[DFT-r2SCAN] Sc₂WAlC₂ (P6₃/mmc, No. 194): energy of formation = -0.5 eV per atom